{"compound": "BH(CH3)2 + SiH4 → BH2CH3 + SiH3CH3 (gas-phase ligand exchange)", "method": "CCSD(T)//ωB97X-D3(BJ)", "remark": "not checked against measurements", "ΔH‡(298 K) relative to separated reactants on the singlet surface [kJ/mol]": 96.3}
{"compound": "the gas-phase dissociative ionization e⁻ + PtF(acac) → PtF + acac⁺ (rearranged) + 2 e⁻", "system": "acac: acetylacetonato", "method": "r2SCAN-D4//ωB97X-D3(BJ)", "remark": "not checked against measurements", "thermodynamic threshold energy at 0 K [eV]": 12.60}
{"compound": "orthorhombic (Pca2_1) Hf0.5Zr0.5O2(111) ferroelectric capacitor with Ru(0001) electrodes at zero bias", "system": "6 cation planes thick, ordered alloy, hcp Ru strained to fit the film, abrupt single-domain model, polarization counted from cubic fluorite, with V in place of all the outermost cations and 1/2 O added for each outermost cation at its top interface, polarized away from the top interface", "method": "RPBE on r2SCAN+rVV10 geometries", "remark": "not checked against measurements; sensitive to spin", "top-contact Schottky barrier for electrons minus that of the stoichiometric contact [eV]": 0.25}
{"compound": "amorphous In-Zn mixed oxide with a molar In-to-Zn ratio of 1:5", "system": "O atom (of a hydroxyl; neighbours Zn at 2.01 Å (which has 4 O), Zn at 2.14 Å (4 O), In at 2.49 Å (6 O); H at 0.976 Å; 0.98 Å from the defect) at interstitial H (charge +1; as a hydroxyl; nearest metals Zn at 2.4 Å, Zn at 2.4 Å, Zn at 2.6 Å, Zn at 2.6 Å and In at 2.7 Å), 1 eV broadening applied, energy calibrant: measured ZnO peak", "method": "LAK with a full core hole on r2SCAN geometries", "remark": "not checked against measurements; a learned potential made the glass", "cross section at the 1st of 2 maxima in the O K-edge NEXAFS spectrum [Mb]": 1.73, "absolute height of the 2nd of 2 peaks in the oxygen K-edge absorption spectrum [Mb]": 0.40}
{"compound": "gas-phase dissociative electron attachment e⁻ + HfCp(OH)2 → Hf(OH)2 + Cp⁻", "method": "CCSD(T)//ωB97X-D3(BJ)", "remark": "not checked against measurements", "thermodynamic threshold energy at 0 K [eV]": 2.31}
{"compound": "bare Ag(111)", "system": "ordered monolayer of the sulfonic acid C18H38O3S (R-SO3H → RSO3* + ½ H2, R = octadecyl), 3.97 molecules per nm², 2 per cell", "method": "rev-vdW-DF2", "remark": "this kind of calculation missed its lab check", "SAM thickness (uncoated surface's top atom to molecules' top atom, H atoms excluded) [Å]": 18.8}
{"compound": "reaction of adsorbed H2O with adsorbed F to give adsorbed HF and adsorbed OH on Rh(111) pre-covered with 11.9 F atoms per nm²", "system": "in-plane cell area 1.01 nm²", "method": "rev-vdW-DF2", "remark": "the barrier may be too low, as DFT didn't follow the whole path", "transition-state O–H bond length for the bond being broken [Å]": 1.21, "H-F bond length in the transition state (forming bond) [Å]": 1.14, "imaginary frequency of the transition state (magnitude, rigid slab) [1/cm]": 343, "net adsorbate charge at the transition state from Bader analysis [e]": -0.35, "ΔE_ZPE‡ for the forward reaction [eV]": -0.12}
{"compound": "Si3H8* → SiH3SiHSiH3* + H* on Cl-precovered, Si-terminated NbSi2(10-12) (9.1 Cl/nm²)", "system": "in-plane cell area 1.53 nm²", "method": "RPBE//rev-vdW-DF2", "remark": "the layer has a lower arrangement that the search missed; the barrier may be too high, as the path starts above the reactants' lowest state; the surface itself rearranges; the layer rearranges into a higher form than its reference, and a lower one may exist; the search may have missed a lower arrangement of the layer; may include a further rebuilding of the surface; it binds differently on the clean surface", "change in apparent activation energy relative to the clean surface, both measured from the gas phase [eV]": 3.01}
{"compound": "amorphous multicomponent oxide with In, Ga and Zn cations in a mole ratio of 1:1:4", "system": "Zn atom (neighbours O at 1.92, 1.93, 2.00 and 2.08 Å; nearest metal Zn at 2.96 Å; 2.37 Å from the defect) at interstitial H (charge +1; as a hydroxyl; nearest metals Zn at 2.4 Å, Ga at 2.4 Å, Zn at 2.6 Å, In at 2.7 Å and Ga at 2.8 Å)", "method": "HSE06 on r2SCAN geometries", "remark": "such values missed their lab check; a learned potential made the glass; includes a lasting rearrangement of the glass", "electric quadrupole interaction constant C_Q(⁶⁷Zn) [MHz]": 21.8, "EFG asymmetry parameter η": 0.69}
{"compound": "Ta(CH3)3(NH2)Cl2* + H* → Ta(CH3)2(NH2)Cl2* + CH4* on the N-terminated ε-TaN(10-11) surface", "method": "rev-vdW-DF2", "remark": "this method puts whole depositions too far uphill; a bond is so stretched that an adsorbate may be little more than its pieces; a pose with a barely broken bond is lower", "reaction energy with each species adsorbed separately [eV]": -1.37}
{"compound": "gas-phase dissociative ionization e⁻ + Rh(iPr-amd)(C2H4) → Rh(iPr-amd)⁺ + C2H4 + 2 e⁻", "system": "iPr-amd: N,N'-diisopropylacetamidinato", "method": "B2GP-PLYP-D3(BJ)//ωB97X-D3(BJ)", "remark": "not checked against measurements", "thermodynamic threshold energy at 0 K [eV]": 8.26}
{"compound": "SiH3N(CH3)2* → SiH2N(CH3)2* + H* on O-precovered, Si-terminated tetragonal WSi2(112) (12.9 O/nm²)", "system": "in-plane cell area 1.24 nm²", "method": "harmonic transition-state theory on RPBE//rev-vdW-DF2", "remark": "the surface itself rearranges; may include a further rebuilding of the surface; may be too fast, as any rise to the separated fragments isn't counted", "log10 k_fwd (s⁻¹) at 200 °C": -1.9, "log10 k_fwd (s⁻¹) at 300 °C": 0.6, "log10 k_fwd (s⁻¹) at 400 °C": 2.4}